Formula; Symmetry; System; Theory; Result
monoclinic Ca1 Cr2 Se4; No. 10; -; B3PW91; "theoretical widest gap near the Fermi level 1.420 eV; theoretical gap between filled and empty levels 1.420 eV; largest spin moment on one atom 3.162 μB"
RhPSe; P213; -; PET-OMAD-S+D3(BJ) (machine-learned potential); volume 16 Å³/atom
orthorhombic O4 Pt1 Sn1(0 1 0) surface; No. 65; t_film = 6.6 Å; DFT (r2SCAN); "mean distance to the nearest neighbour 1.999 Å; distance between the film's outermost nuclei 5.972 Å; shortest distance between two atoms 1.987 Å"
Ag3AuSe2; R32; (10-10) surface, 6.3 Å film; PET-OMAD-S (machine-learned potential); surface energy 0.2 J/m2
rhombohedral F6 Fr1 Rh1; No. 148; -; DFT (PBEsol); "density of states within about 0.2 eV of the Fermi level 0.955 states/eV per atom; spin polarisation near the Fermi level -100 %; shear modulus (Hill average) 4.60 GPa; Young's modulus (Hill average) 11.78 GPa; elastic constant C11 16.58 GPa; elastic constant C12 4.10 GPa"
Ca4ZnO5; I4; (100) surface, 11.0 Å film; DFT (PBEsol); surface energy 0.9 J/m2
ScZnGaO4; R3m; -; DFT (r2SCAN); "lattice constant a 3.282 Å; lattice constant c 25.56 Å"
monoclinic CsH6AsC2Se2; No. 15; Si dopant on an As site, 1 in every 4 substituted; optB88-vdW; "net spin moment of the cell 1 μB; largest spin moment on one atom 0.444 μB"
CaSc4Ga5; P4/mmm; -; DFT (LDA); density of states within about 0.2 eV of the Fermi level 0.533 states/eV per atom
tetragonal Gd1 Pt2 Si2(1 0 0) surface; No. 129; t_film = 6.3 Å; MACE-MPA-0 (machine-learned potential); surface energy 1.3 J/m2
hexagonal Cu1 Ge2 La2 Ni1(11-20) surface; No. 187; t_film = 8.3 Å; SevenNet-l3i5 (machine-learned potential); surface energy 1.1 J/m2
monoclinic Na2 Ni2 S4 Ti1(0 1 0) surface; No. 12; t_film = 5.2 Å; DFT (PBEsol); surface energy 0.9 J/m2